We ran rSCAN on BaSr₂Fe₂SnO₉ [No. 164] and found that its total magnetic moment per atom is 0.53 μB per atom. We ran DFT (PBEsol) on ZrTiN [No. 31] and found that its enthalpy of formation is -1.39 eV/atom. When Ag4Hg2Sn2Se3STe4 [Cm] is calculated with DFT (PBEsol), the ΔE_mix vs. Fmm2 Ag₂HgSnSe₂Te₂ and Fmm2 Ag₂HgSnS₂Te₂ is -0.227 meV atom⁻¹. We ran DFT (r2SCAN) on a neutral vacant Sr site (Va(Sr)) in SrPd₄Si [No. 51] (supercell of 24 atoms) and found that its mean outward NN displacement Δr around the defect is -0.008 Å and its displacement d_max of the most displaced host atom is 0.148 Å. When CuSiF6 [P-1] is calculated with mBJ, the theoretical E_LUMO − E_HOMO is 3.566 eV. When the (111) facet of Nb [No. 227] (slab thickness = 15.4 Å) is calculated with HSEsol (remark: doubtful), the DOS near E_F (about ±0.2 eV) is 0.615 states/eV per atom. When Sb replacing Sn (Sb(Sn)) in La₅AuSn₂ [No. 55] (doped with 25% antimony) is calculated with r2SCAN+D3(BJ), the DOS near E_F (about ±0.4 eV) is 0.942 states/eV per atom. When Se replacing I (Se(I)) in ordered CsBr₀.₆I₀.₄ [No. 12] (1-in-6 replacement) is calculated with DD-r2SCANH, the theoretical E_LUMO − E_HOMO is 3.914 eV, the total spin magnetic moment of the cell is 1 Bohr magnetons and the maximum local spin moment is 0.519 Bohr magnetons. We ran DFT (PBEsol) on the (010) facet of FrPbBi [No. 44] (slab thickness = 10.8 Å) and found that its surface energy is 0.20 J/m^2. When Se replacing S (Se(S)) in AgHS [No. 12] (1-in-16 replacement) is calculated with hybrid DFT (HSE06), the theoretical widest band gap in the vicinity of the Fermi level is 1.609 eV and the theoretical E_LUMO − E_HOMO is 1.609 eV. We ran DFT (r2SCAN) on the (100) facet of YSc₄N₅ [No. 87] (slab thickness = 7.2 Å) and found that its E_vac − E_VBM is 3.62 eV. When ordered Hf₀.₅Zr₀.₅GeO₄ [No. 2] is calculated with r2SCAN+rVV10 (remark: doubtful: it includes the strain energy of another functional's geometry), the ΔE_mix vs. P21/c ZrGeO₄ and P21/c HfGeO₄ is 0.734 meV atom⁻¹. We ran PET-OMAD-S (machine-learned potential) on Ba₂CdAsBi [No. 36] and found that its cell volume per atom is 35.0 Å^3/atom. When O replacing F (O(F)) in Fr₂NaTlF₆ [No. 225] (doped with 16.7% oxygen) is calculated with AM05, the total spin magnetic moment of the cell is 1 Bohr magnetons and the maximum local spin moment is 0.767 Bohr magnetons. When a film with its surfaces parallel to the (010) planes of Pd₈AgZn₂ (thickness ≈ 10 Å, indices referred to the ordered cell, Au substituted for the outermost Pd) is calculated with hybrid DFT (HSE06) (remark: doubtful), the DOS near E_F (about ±0.2 eV) is 0.373 states/eV per atom. When Sc3VRu4 [P4/mmm] is calculated with DFT (r2SCAN), the DOS near E_F (about ±0.2 eV) is 0.424 states/eV per atom. We ran B3PW91 on a neutral As-on-Al antisite (As(Al)) (site 3 of 5) in ordered In₀.₁₂₅Al₀.₈₇₅As [No. 25] (supercell of 32 atoms) (remark: doubtful) and found that its theoretical widest band gap in the vicinity of the Fermi level is 0.803 eV. When a neutral Hg interstitial in Fr2HgF6 [Fm-3m] (36-atom cell) is calculated with r2SCAN+SOC (remark: doubtful: the average over energy may be far from the value at the Fermi level itself, and can even change the other way), the DOS near E_F (about ±0.4 eV) is 0.481 states/eV per atom. When a neutral Al-on-Ga antisite (Al(Ga)) (site 1 of 4) in In₂Ga₄AlAs₇ [No. 160] (relative to the pure elements, supercell of 56 atoms) is calculated with DFT (r2SCAN), the ΔE_f is -0.35 eV. We ran DFT (r2SCAN) on a neutral vacant In site (Va(In)) (site 1 of 3) in Y₂AuIn₈ [No. 123] (relative to the pure elements, supercell of 33 atoms) (remark: doubtful) and found that its ΔE_f is 0.83 eV. When Zn6S2Se3Te [Cm] is calculated with DFT (r2SCAN), the cell parameter a is 13.24 Å, the lattice constant b is 4.000 Å and the lattice parameter c is 11.26 Å. When the (100) facet of CaZrV₂O₈ [No. 119] (slab thickness = 7.0 Å) is calculated with HISS+SOC (remark: doubtful: it includes the strain energy of another functional's geometry), the surface energy is 0.46 J/m^2. We ran PBEsol+D3(BJ) on a 2D sheet of MgSnSi₂O₆ [No. 146] (3 layers thick) (remark: doubtful) and found that its E_vac − E_VBM is 2.71 eV. When Hf₂Rh₂In [No. 127] is calculated with PET-MAD-S 1.6 (machine-learned potential), the bulk elastic modulus is 156 GPa.